Simulation summary

1. TiV2NbO8 (titanium vanadium niobium oxide) (Pm, #6), (010) biaxial strain, ε_∥ = +2%, ε_⊥ = 0: PBE density of states within about 0.4 eV of the Fermi level 0.325 states/eV per atom, spin polarisation near the Fermi level 90.01 %, largest spin moment on one atom 1.519 μB
2. TiSnS2Se2 (C2/m), +3% uniaxial strain along [010], other dimensions held: PBE+D3(BJ) mean distance to the nearest neighbour 2.540 Å, shortest distance from S to its first shell of neighbours 2.475 Å, longest distance from S to its first shell of neighbours 2.624 Å
3. GeC2O6 (C2): PBEsol hole mass (harmonic mean over directions) 2.012 m_e
4. WMoSe4 (P-6m2), +2.4% biaxial strain in the (0001) plane, other dimensions held: LDA lowest optical phonon at the zone centre (negative if imaginary) 25.02 cm⁻¹
5. tin monoxide, two-dimensional crystal: LDA (remark: doubtful: it relaxed to a cell whose proportions differ from the given one's by over 8%) electron affinity 3.27 eV
6. HfNbO4 (P-4m2): PBE (remark: without LO-TO splitting) highest zone-center phonon 644 cm-1
7. chalcopyrite ZnSiAs2 (I-42d), -3% biaxial strain in the (100) plane, other dimensions held: HSE06@PBE calculated smallest direct gap 1.508 eV [measured: unstrained ZnSiAs2 (I-42d): smallest direct gap 2.13 eV (300 K, A transition, electroreflectance)]
8. ordered In0.5Al0.5N (Pmn21, #31), +3% equibiaxial strain in (001): PBE hole mass (harmonic mean over directions) 0.411 m_e, energy relative to the unstrained cell 22.02 meV/atom, mean in-plane stress, positive in tension 8.659 GPa